Calculated properties

GGA-PBEsol predicts that orthorhombic strontium tin oxide (Pnma) (at 2.5 GPa) has an enthalpy relative to the Pm-3m phase of -50.95 meV/atom. LDA gives Si (R-3m) (at 10 GPa) (remark: doubtful: it includes the strain energy of another functional's geometry) an enthalpy relative to the Pm-3m phase of 10.00 meV/atom. rigid-ion Morse (force field) predicts that orthorhombic perovskite barium titanium oxide (at 4 GPa) has an enthalpy relative to the Pm-3m phase of 0.00 meV/atom.